Simulation summary

Calculations on AlAs6Ga5 in P3m1, No. 156 (+0.8% [1-100] uniaxial strain) with GFN1-xTB (tight binding) yield a strain energy of 0.313 meV/atom and a stress along the uniaxial loading direction (positive for tension) of 0.575 GPa.
Calculations on BRuZr in P-62m, No. 189 with DFT (PBEsol) yield a theoretical bandgap energy of 0.00 eV.
With DFT (PBEsol), we obtain for Li3Te4V in Pm-3m, No. 221 a DOS near EF (about ±0.2 eV) of 0.931 states/eV per atom, a degree of spin polarisation around EF of 77.67 % and a largest on-site spin moment of 3.344 μB.
With GW (G0W0@PBE), we obtain for cubic calcium hafnium oxide a theoretical bandgap energy of 5.16 eV.